Computed values

Compound & Space group & System & Theory & Calculated Eg (direct) [eV] \\
\hline
Al2BP3 & Imm2 & +2.25% biaxial strain in the (001) plane & HSE06 & 1.969 \\